Simulation summary

elementary step Cu(acac)2* → Cu(acac)* + acac* on Al-terminated θ-CuAl<sub>2</sub>(001) with 2.7 CH<sub>3</sub>CH(CH<sub>2</sub>)CH<sub>3</sub> nm⁻² preadsorbed, 1.83 nm² cell, acac: acetylacetonate
functional: harmonic transition-state theory on RPBE//rev-vdW-DF2
remark: the surface itself rearranges; the layer rearranges into a higher form than its reference, and a lower one may exist; it may split as it lands; the search may have missed a lower arrangement of the layer; may be too fast, as any rise to the separated fragments isn't counted
log10 k<sub>fwd</sub> (s⁻¹) at 200 °C: 10.4
log10 k<sub>fwd</sub> (s⁻¹) at 300 °C: 10.9
log10 k<sub>fwd</sub> (s⁻¹) at 400 °C: 11.1

hexagonal GaN, Ca<sub>Ga</sub>-Fe<sub>Ga</sub> associate, charge +1, spin 5/2, about Cs symmetry, nucleus: Ca with 4 N at 2.20 to 2.31 Å, part of the defect, 3.2 Å from the atom with the most spin
functional: r2SCAN on HSE06 geometries
remark: the ground state is unsure
C<sub>Q</sub>(⁴³Ca): -2.83 MHz
local spin population from Voronoi analysis: 0.036 electrons

α-cristobalite SiO<sub>2</sub>(101) surface with 4.9 single silanol groups per nm², band of the O-H stretch of OH bonded to La (one mode per cell) at the reacting site before the step La-O-H* + HfCl4 → La-O-HfCl3* + HCl (earlier: LaCp3 binds at O-H and loses Cp as CpH, then H2O replaces the grafted group's Cp with OH, releasing CpH (twice)), 1.6 nm² surface cell
functional: GGA-PBEsol
remark: not checked against measurements; other bonds also changed, which the equation doesn't show; rough, from few k-points
infrared intensity per cell, sum of the two in-plane polarizations: 0.9 km/mol

amorphous HfO<sub>2</sub> surface with OH at an areal density of 6.7 nm⁻², Cl atom (in Cl3Zr; bonded to Zr; one of 2 alike) of the adsorbed product of the step O-H* + ZrCl4 → O-ZrCl3* + HCl, coverage 0.84 × 10¹⁴ cm⁻²
functional: r2SCAN on r2SCAN+rVV10 geometries
remark: one small patch, and a learned potential made the glass; the product may have lower forms
Cl Bader charge (ground state): -0.65 e
atoms-in-molecules (AIM) charge on Cl with the core vacancy present and its charge counted: 0.09 e
adsorbate's uptake of Bader electrons in response to core ionisation (overstates the charge transfer): 0.21
highest minus lowest initial-state Cl 2p3/2 core-level shift (CLS) among like atoms: 0.31 eV